Y$_2$MnFeSi$_2$ in P-4m2 by r2SCAN with spin–orbit coupling => orbital moments (spins along [0 1 0.79], Y) 0.001 μB, orbital moments (spins along [0 1 0.79], Mn) 0.015 μB, orbital moments (spins along [0 1 0.79], Fe) 0.061 μB, orbital moments (spins along a, Y) -0.004 μB, orbital moments (spins along a, Mn) 0.009 μB, orbital moments (spins along a, Fe) 0.060 μB
WCo$_2$Rh in Cmcm by r2SCAN with spin–orbit coupling => orbital moments (spins along b, W) 0.016 μB, orbital moments (spins along c, W) 0.004 μB
Hf$_2$CoAs$_2$ in P6$_3$/mmc by r2SCAN with spin–orbit coupling => magnetic anisotropy constant -0.45 MJ/m³, magnetic anisotropy energy -0.24 meV per magnetic atom
ZrIr$_4$Zn$_2$Sn in P4/mmm by r²SCAN => quadrupole coupling size (Ir) 300 MHz, highest NQR line (Ir) 150 MHz
MgCoFeO$_4$ in P4$_1$22 by r2SCAN+U => shear modulus 84.7 GPa, Young's modulus 222 GPa, Poisson ratio 0.31, density 4.87 g/cm³, hydrostatic bulk modulus 194 GPa, universal anisotropy index 0.25
Cs$_3$AuBrF in P2$_1$/m, 197Au Mössbauer resonance by r2SCAN+rVV10 => quadrupole splitting (Au) -0.26 mm/s, field gradient Vzz (Au) -2.42 ×10²¹ V/m², field gradient's asymmetry (Au) 0.14
Mg$_5$AuIn$_4$ in P4/mmm by r²SCAN => field gradient Vzz (Au) 6.58 ×10²¹ V/m², field gradient's asymmetry (Au) 0.00, quadrupole coupling size (Au) 87.0 MHz, highest NQR line (Au) 43.5 MHz
(O$_2$)RhF$_5$ in C2/m by r2SCAN+rVV10 => energy above hull 49 meV/atom, cohesive energy 3.13 eV/atom, states at Fermi level 0.74 per eV per atom, unenhanced Sommerfeld coefficient 13.92 mJ/(mol K²), density 3.55 g/cm³